DFT results

Task: estimate the PBEsol result for a (100) slab of marcasite-type ruthenium diarsenide (5.4 Å thick film).
Answer: WF 4.76 eV

Q: What does PBEsol give for a (010) slab of monoclinic Cu3Ni (C2/m) (3.8 Å thick film)?
A: The WF is 4.59 eV.

Q: What does HSE06 give for a (010) slab of monoclinic CCr2NNb2 (P2_1/m) (6.1 Å thick film) (remark: doubtful: this k-mesh is coarse for a metal)?
A: The WF is 3.70 eV.

Q: What does PBEsol give for a (001) slab of rock-salt cadmium oxide (7.1 Å thick film) (remark: doubtful)?
A: The WF is 4.96 eV.

Q: What does RPBE give for a (100) slab of tetragonal hafnium silicon telluride (P4/nmm) (5.5 Å thick film)?
A: The WF is 4.08 eV.

Q: What does r2SCAN+SOC give for the (110) surface of WMoSi4 (Imma) (7.8 Å film)?
A: The WF is 4.88 eV.

Task: estimate the HSE06 result for a thin film exposing the (010) face of RuSi3W2Zr3 (t_film ≈ 12 Å, surface ∥ parent {10-10}_hex) (remark: doubtful: this k-mesh is coarse for a metal).
Answer: WF 3.93 eV

Task: estimate the PBEsol result for the (001) surface of epsilon-FeSi (P213) (6.6 Å film) (remark: doubtful).
Answer: WF 4.69 eV

Q: What does PBE give for a (010) slab of orthorhombic GeNiPdSi (Pmn2_1) (11.5 Å thick film)?
A: The WF is 4.69 eV.

Q: What does PBEsol give for the (11-20) surface of MoP (P-6m2) (9.6 Å film)?
A: The WF is 4.60 eV.

Task: estimate the PBE result for a (100) slab of tetragonal Cu2Te2Tl (I4/mmm) (5.9 Å thick film).
Answer: WF 4.75 eV

Task: estimate the PBE result for a (11-20) slab of trigonal C2Si3Sn (P3m1) (7.0 Å thick film).
Answer: WF 4.34 eV

Task: estimate the PBE+D3(BJ) result for a sheet of TiBr3 (P-1) (1 layer).
Answer: WF 4.92 eV

Task: estimate the LDA result for a thin film exposing the (100) face of titanium monosilicide (thickness of about 10 Å, with substitution of the outermost Si by Al).
Answer: WF 3.58 eV

Q: What does PBE give for a (0001) film of Co (about 12 Å thick)?
A: The WF is 4.92 eV.

Q: What does PBEsol give for a (11-20) slab of hexagonal AlCo (P-6m2) (5.4 Å thick film)?
A: The WF is 4.20 eV.

When Rh (fcc, Fm-3m) is measured, the work function is 4.98 eV (298 K).
Q: What does PBE give for a (311) slab of rhodium (8.0 Å thick film)?
A: The WF is 4.60 eV.

Task: estimate the WC result for a (100) slab of tetragonal O4TiW (I-4m2) (5.8 Å thick film).
Answer: WF 4.05 eV

Q: What does LDA give for a 2D slab of NbPtS4Se2Sn (remark: doubtful)?
A: The WF is 4.96 eV.

Task: estimate the PBE result for a (111) slab of Cu3Au-type Cu3Pt (4.2 Å thick film) (remark: doubtful: the k-mesh, or the interpolation on it, may be too coarse).
Answer: WF 5.03 eV

Task: estimate the PBEsol result for the (100) surface of GeSi2C2Sn (Imm2) (9.3 Å film).
Answer: WF 4.39 eV

Q: What does PBE+D4 give for a (110) slab of cubic copper(II) selenide (F-43m) (5.7 Å thick film)?
A: The WF is 5.73 eV.

Task: estimate the PBE result for a thin film exposing the (100) face of MnO4V (~10 Å thick ({110} of the parent tetragonal lattice), outermost O replaced by S).
Answer: WF 5.90 eV

Task: estimate the optB86b-vdW result for a (100) slab of orthorhombic CGe2Si (Pmn2_1) (9.3 Å thick film).
Answer: WF 4.65 eV